Computed values

Compound & Space group & Case & Functional & Remark & Isotropic hyperfine interaction with the ²⁹Si nucleus [MHz] & Anisotropic ²⁹Si hyperfine constant b (A∥ = a + 2b) [MHz] \\
\hline
4H-CSi & - & substitutional W impurity at the Si site (W(Si)), 4H polytype, charge 0, spin 1, on the quasi-cubic site of Si, about C3v symmetry, nucleus: Si with 4 C at 1.87 to 1.89 Å, 3.2 Å from the atom with the most spin, mean of 3 alike & r2SCAN on HSE06 geometries & the isotropic part lacks core polarization & -31.6 & -1.59 \\
diamond cubic Si & Fd-3m, No. 227 & interstitial Nb (Nb(i)), charge +2, spin 3/2, about Td symmetry, nucleus: Si with 4 Si at 2.35 to 2.36 Å, 5.96 Å from the atom with the most spin, mean of 12 alike & r2SCAN on HSE06 geometries & sensitive to the k-mesh; the isotropic part lacks core polarization & -2.22 & -0.41 \\
N2OSi2 & Cmc2_1, No. 36 & substitutional Zn impurity at the Si site (Zn(Si)), charge +1, spin 3/2, about C1 symmetry, nucleus: Si with 1 O at 1.61 Å and 3 N at 1.70 to 1.75 Å, 3.36 Å from the atom with the most spin, mean of 3 alike & PBEsol on HSE06 geometries & not fully relaxed; the isotropic part lacks core polarization & 6.60 & 0.14 \\
low quartz (O2Si) & - & Ge-vacancy pair (Ge(Si)–V(O)), charge +1, spin 1/2, about C1 symmetry, nucleus: Si with 4 O at 1.61 to 1.62 Å, 3.2 Å from the atom with the most spin & DD-PBE0 on HSE06 geometries & this charge is never the stable one; the isotropic part lacks core polarization & -23.4 & -2.17 \\
beta-N4Si3 & - & Si self-interstitial (Si(i)), charge +3, spin 1/2, about Cs symmetry, nucleus: Si with 4 N at 1.64 to 1.81 Å and 2 Si at 2.44 to 2.46 Å, part of the defect, 2.46 Å from the atom with the most spin & HSE06 hybrid DFT & the isotropic part lacks core polarization & -3.52 & 0.23 \\
zinc-blende Si0.5Ge0.5 & F-43m, No. 216 & Si-site vacancy (V(Si)), an ordered alloy, charge -3, spin 1/2, about C2v symmetry, nucleus: Si with 4 Ge at 2.41 to 2.47 Å, 2.47 Å from the atom with the most spin, mean of 2 alike & PBEsol on HSE06 geometries & the isotropic part lacks core polarization & -35.9 & -5.61 \\